[PBEsol at r2SCAN's lattice] monoclinic HfO2 (P21/c), interstitial F, charge -1, C1 symmetry: smallest bond length r(F–Hf) at the defect centre = 2.132 Å